DFT results

| Crystal | Space group | Case | experiment | Functional | Result |
|---|---|---|---|---|---|
| MgZnBe2Te4 | #7 | carriers: holes | - | HSE06 | HSE06 hole effective mass along the lightest direction 0.39 m₀; maximum effective mass of holes over all directions with the HSE06 hybrid functional 0.99 m₀; assured hole density-of-states effective mass (HSE06) 0.50 m₀; valence band complexity factor Nv*K* from HSE06 0.9; assured p-type complexity factor at the HSE06 level 0.9; minimum same-k energy spacing between the topmost valence band and the next near the valence band maximum in HSE06 0.06 eV |
| NaCu2AsSe4 | #121 | - | - | r²SCAN+rVV10 | mean surface energy of the equilibrium morphology 0.34 J/m2; ECS flatness 1; Wulff shape elongation 1.02; Wulff shape sphericity Ψ 0.88; E_f of a 5 nm nanoparticle -0.296 eV per atom |
| Bi3AsSe3 | #11 | - | - | r²SCAN with spin-orbit coupling | r2SCAN+SOC band gap 0.00 eV |
| CsPbF3 | #63 | - | CsPbF3 (Pm-3m): density 6 g/cm³ | HSE06 | calculated lowest direct bandgap 5.13 eV; calculated SOC-corrected band gap 4.32 eV; density ρ 5.43 g/cm³; decomposition energy (negative if stable) 6 meV per atom |
| Mg2CdTe3 | #136 | - | - | r²SCAN+rVV10 | volume 35 Å³ per atom |
| Dy2Mn2O7 | Fd-3m | - | - | r²SCAN | volume 11 Å³ per atom |
| NaBaSnTaO6 | #216 | - | - | HSE06 | magnetic moment 0.0 Bohr magnetons per atom |
| CsGaSe2-mC16 | - | - | - | r²SCAN+rVV10 | calculated lowest direct bandgap 3.10 eV |
| Ag2MnGaSe4 | #82 | - | - | r²SCAN+rVV10 | largest local moment 4.02 μ_B; μ0M 0.24 T; magnitude of the spin polarization at the Fermi level 100 %; energy advantage of parallel spin alignment over the best alternative arrangement 80 meV per magnetic atom |
| kilchoanite (Ca3Si2O7) | - | - | density 2.98 g/cm³ (kilchoanite) | r²SCAN | density ρ 3.00 g/cm³; decomposition energy (negative if stable) 1 meV per atom; cohesive energy 6.26 eV per atom |
| TlGaTe2 | #15 | - | - | derived from a search for surface states (r²SCAN) | semi-local surface gap normalised to the bulk value, Eg,surf/Eg,bulk 100 % |
| BiSbSe3 | #14 | - | - | r²SCAN+D4 | ΔHf -0.3 eV per atom |